Task: estimate the HSE06 hybrid DFT result for Li2ScO6Cl (space group R-3).
Answer: formation energy -1.10 eV/atom